First-principles data

Compound  Case  Theory  Remark  Result
methylated amorphous SiO2 (a model of SiOCH), with 2.8 Si-CH3 and 1.4 OH per nm²  reaction BuCCH → C6H9* + H* (by C-H scission, opening one of the surface's Si-O bonds; BuCCH = 1-hexyne), 1.45 nm² cell  ωB97M-V//r²SCAN+rVV10  not checked against measurements; one patch of a glass that a learned potential made; the slab may have a lower form  reaction energy to the adsorbed products relative to the separated reactants (annealed surface) -0.37 eV
reaction Ni(CH3CH(CH2)CH3)(tmeda)Cl* + H* → Ni(tmeda)Cl* + CH3CH(CH3)CH3* on Al/Ni-terminated NiAl(110)  tmeda: tetramethylethylenediamine  optB88-vdW//rev-vdW-DF2  this method puts whole depositions too far uphill  energy change of the surface reaction, each species adsorbed on its own -1.54 eV